Simulation summary

At the r²SCAN+U level, CrSrO2 [No. 123] shows a calculated E_gap of 1.05 eV.
At the HSE06 level, BiTlO2 [No. 15] shows a calculated E_gap of 2.16 eV.
According to HSE06, Zn2PtTi [No. 216] has a calculated E_gap of 0.00 eV.
According to DD-RSH-CAM with spin-orbit coupling, MgK2SbI [No. 129] has a calculated E_gap of 2.20 eV.
At the r2SCAN level, Co2ZnRb2Se4 [No. 134] shows a calculated E_gap of 1.06 eV.
At the r²SCAN+rVV10 level, europium(II) sulfate [No. 11] shows a calculated E_gap of 1.84 eV.
At the PBE0 level, lithium tetrafluoroborate [No. 63] shows a calculated E_gap of 11.59 eV.
At the r2SCAN level, Sr5Fe6O18 [R3m] shows a calculated E_gap of 0.27 eV.